{"compound": "half-Heusler NbRuSb", "space_group": "F-43m", "method": "DFT-r2SCAN", "energy of formation [eV per atom]": -0.53}